DFT results

According to ωB97M-V//ωB97X-D3(BJ), gaseous ReMe (name: methylrhenium) has a Re 6s character of the orbital vacated on vertical ionization of 71 %, a Re 5d character of the orbital vacated on vertical ionization of 27 % and a r_rms of the orbital vacated on vertical ionisation of 1.8 Å.